Calculated properties

When the gas-phase reaction Hf(N(CH3)2)3Cp + cyclo[OSiH2OSiH2] → Hf(OSiH2OSiH2(cyclo[CHCHCHCHCH]))(N(CH3)2)3 (second reactant: a molecular model of a siloxane ring of two Si; surface modeled: silica) is calculated with ωB97X-D3(BJ), the Hf Hirshfeld charge (product) is 0.74 e and the Hirshfeld (stockholder) charge on the silicon atom at the site of reaction in the product is 0.40 e.